First-principles data

Calculations on the O atom (of those within 4 Å) whose 1s level changes most at an O vacancy holding one H (charge -1; with two electrons trapped on metals) in reduced-density amorphous InGaZnO4 (ρ = 5.53 g cm⁻³) with HSE06 on r2SCAN geometries (remark: such values missed their lab check; a learned potential made the glass; some sites may ionize in a larger cell; some sites aren't minima in HSE06; some sites include a lasting rearrangement of the glass; most sites are probably less stable than at charge +1) yield a size of the quadrupole coupling C_Q of ¹⁷O (mean over the 3 sites where it's bonded to 1 In, 1 Ga and 2 Zn) of 2.67 MHz. With r2SCAN on r2SCAN+rVV10 geometries, we obtain for a surface O atom (bonded to 2 Al, and to Al of the adsorbate; accepting an H bond from O; 0.1 Å above the adsorbate-free surface's top heavy atom) beside the adsorbed product of the step O-SiMe3* + AlMe3 → O-AlMe2* + SiMe4 (earlier: SiMe3(NMe2) binds at O-H and loses NMe2 as HNMe2) on hydroxylated α-Al2O3(0001), with 15.3 bridging OH per nm² (coverage 0.73 per nm²) (remark: the product may have lower forms) a net Bader charge of the oxygen atom in the ground state of -1.65 e and a Q_Bader of O (final state, incl. core-hole charge) of -0.94 e.